DFT results

[DFT-HSE06] trigonal calcium magnesium nitride (CaMg2N2) (P-3m1), Co_Mg: (+1/+2) level relative to the valence band maximum = 0.26 eV, (+1/+2) level's depth below the conduction band minimum = 2.99 eV, (0/+1) level relative to the valence band maximum = 0.39 eV, (0/+1) level's depth below the conduction band minimum = 2.87 eV, (-1/0) level relative to the valence band maximum = 2.66 eV, (-1/0) level's depth below the conduction band minimum = 0.59 eV
[DFT-HSE06] tetragonal hafnium germanate (HfGeO4) (I4_1/a), Cl_O: (-1/+1) level relative to the valence band maximum = 4.85 eV, (-1/+1) level's depth below the conduction band minimum = 1.39 eV
[DFT-r2SCAN] HfZrO4 (Pc), La on Zr's site next to N on O's site, an ordered alloy (remark: La_Zr–N_O(+4) has rearranged away from the named sites; La_Zr–N_O(+4) may not be converged): (+2/+4) level relative to the valence band maximum = 0.39 eV
[r2SCAN with HSE06 band edges] AgAuIn2O4 (P-6m2), Ag vacancy: (-1/0) level relative to the valence band maximum = 0.12 eV, (-1/0) level's depth below the conduction band minimum = 0.61 eV